Computed values

A free-standing (0001) nanofilm (thickness 0.43 nm) of WC in P6̄m2, No. 187 (3 atomic planes thick, tungsten outermost on each side) was studied in PBEsol on rescaled r²SCAN geometries, where its N(EF) equals 0.321 states/(eV atom).
Within r²SCAN, a free-standing (111) nanofilm (thickness 0.69 nm) of Al in Fm3̄m, No. 225 (slab of 3 atomic layers, ordered Cl adlayer (7.3 atoms/nm²) on the top surface) (remark: partly reconstructed from the ideal cut) is found to have a density of states at the Fermi energy per conductor atom of 0.430 states/(eV atom).
Within r²SCAN, a freestanding [100]-oriented nanowire, 0.56 nm in diameter, of AlNi in Pm3̄m, No. 221 (6 atoms per unit cell, composition Al₃Ni₃) (remark: magnetic here, unlike the bulk, perhaps spuriously; functionals differ widely on its moments; its moments gain little, and may vanish with more k-points) is found to have a N(EF) of 0.551 states/(eV atom).
A free-standing 1.49 nm thick (0001) film of Ru in P63/mmc (7 atomic layers) was studied in PBEsol on rescaled r²SCAN geometries, where its N(EF) equals 1.05 states/(eV atom).
amorphous Rh80P20 (melt-quenched) was studied in r²SCAN on PBEsol geometries (remark: a learned potential made the glass), where its electronic density of states at the Fermi energy equals 1.1 states/(eV atom).
A free-standing (111) nanofilm (thickness 1.81 nm) of AlRu in Pm3̄m, No. 221 (21 atomic planes thick, aluminum outermost on each side) was studied in PBEsol on rescaled r²SCAN geometries, where its N(EF) equals 0.826 states/(eV atom).
Within RPBE on rescaled r²SCAN geometries, a free-standing 1.24 nm thick (111) film of Cu in Fm-3m (6 atomic layers, with 9 F atoms/nm² adsorbed in an ordered layer on the top face) is found to have a density of states at the Fermi energy per conductor atom of 0.326 states/(eV atom).
Random vacancies on the Al sublattice of AlRh in Pm3̄m, No. 221 (24% of Al sites, equivalent to 11.8 per 100 total lattice sites) was studied in GGA-PBEsol, where its N(EF) equals 0.43 states/(eV atom).